Computed values

Calculations on the Ba3Hf2O7 (001) surface (I4/mmm, #139) with G₀W₀@r²SCAN, with the vacuum from r²SCAN yield a G0W0 ionization potential of 5.13 eV and an electron affinity χ at the G_0W_0 level of -0.57 eV. With band alignment in G0W0 (on r²SCAN's bands), we obtain for the (010) surface of CsZnScSe3 (Cmcm) (remark: about 2.0 eV more on a face of like energy) a G0W0 ionization potential of 3.63 eV and a G0W0 electron affinity of the most stable surface of 0.35 eV.